First-principles data

A substitutional Br impurity at the B site in Pt2B (P6_3/mmc) (1 out of 8) was studied in HSE06, where its substitution energy E_sub equals 4.27 eV.

Within HSE06, a substitutional Hf impurity at the Zr site (8-fold site) in Zr5Pb3Te (P6_3/mcm) (1 out of 20) is found to have a substitution energy E_sub of 0.46 eV.

A substitutional Ag impurity at the Zn site (site 1 of 5) in IrZn15 (P-6m2) (1 out of 45) was studied in PET-OMAD-S (machine-learned potential), where its substitution energy E_sub equals -0.25 eV.

A substitutional Sb impurity at the As site (site 2 of 2) in Ba2GeAs2 (P2_1/c) (1 out of 16) was studied in r2SCAN, where its substitution energy E_sub equals 0.42 eV.

A substitutional Al impurity at the In site in Ag7In (Fm-3m) (1 out of 4) was studied in PET-OMAD-S (machine-learned potential), where its substitution energy E_sub equals -0.15 eV.

Within PBEsol, a substitutional Ta impurity at the Sc site in CrB-type scandium monosilicide (1 out of 14) is found to have a substitution energy E_sub of 0.85 eV.

Within r²SCAN+rVV10, a substitutional Sc impurity at the Ti site (14-fold site) in Ti5Ni3 (P4/mmm) (1 out of 20) is found to have a substitution energy E_sub of 0.32 eV.

Within r²SCAN+SOC, a substitutional Sn impurity at the Ga site (5-fold site) in La2ZnGa3Al4 (P-4m2) (1 out of 12) (remark: doubtful: it includes the strain energy of another functional's geometry) is found to have a substitution energy E_sub of 0.77 eV.

A substitutional Al impurity at the Ni site in PdNiZn5 (P4/mmm) (1 out of 4) was studied in PBEsol, where its substitution energy E_sub equals 0.80 eV.

Within SevenNet-l3i5 (machine-learned potential), Cd substituting for Al in Co2Al2Si (P-3m1) (1 in 12) is found to have a substitution energy E_sub of 1.44 eV.

Within PBEsol, a substitutional Co impurity at the Ni site in Pt7Ni (Fm-3m) (1 out of 4) is found to have a substitution energy E_sub of -0.05 eV.

Within r2SCAN, a substitutional Sb impurity at the Se site (site 1 of 2) in Cd4SSe3 (Pmn2_1) (1 out of 12) is found to have a substitution energy E_sub of 2.50 eV.

Within PBEsol, a substitutional Si impurity at the Al site in MgSc2Ru4Al (P4/mmm) (1 out of 4) is found to have a substitution energy E_sub of -0.66 eV.

P substituting for Se (site 2 of 3) in BaSe3 (P21212) (1 in 24) was studied in PBEsol, where its substitution energy E_sub equals 1.56 eV.

A substitutional Al impurity at the Ga site (site 2 of 3) in La2NiGa8 (Cmmm) (1 out of 24) was studied in HSE06 (remark: doubtful: it includes the strain energy of another functional's geometry), where its substitution energy E_sub equals 0.21 eV.

Within HSE06, a substitutional Li impurity at the Pd site in Ba4Pd3 (I-43d) (1 out of 12) (remark: doubtful: it includes the strain energy of another functional's geometry) is found to have a substitution energy E_sub of 1.76 eV.